## amorphous form of InGaZnO4, Ga atom (neighbours O at 1.81, 1.83, 1.84 and 1.89 Å; nearest metal Zn at 3.09 Å; 2.44 Å from the defect) at interstitial H (charge +1; as a hydroxyl; nearest metals Zn at 2.2 Å, Ga at 2.4 Å, In at 2.7 Å, Ga at 2.8 Å and In at 2.9 Å)
r²SCAN results
remark: such values missed their lab check; a learned potential made the glass
⁷¹Ga quadrupole coupling constant (C_Q): 18.4 MHz
EFG tensor asymmetry: 0.59